Within HSE06, ordered Cd0.6Hg0.2Zn0.2S0.2Te0.8 (space group Cm) (remark: doubtful: it includes the strain energy of another functional's geometry) is found to have an E_mix (ref. Cd4ZnSTe4 and Hg4ZnSTe4, both Cm) of 12.43 meV atom⁻¹.